Calculations on GaInBi$_{2}$O$_{6}$ (P$\bar{3}$m1) with SevenNet-l3i5 (machine-learned potential) yield a ΔE$_{f}$ of -1.07 eV/atom.

Calculations on SbBP$_{2}$ (P3m1) with DFT-r2SCAN yield a ΔE$_{f}$ of 0.22 eV/atom.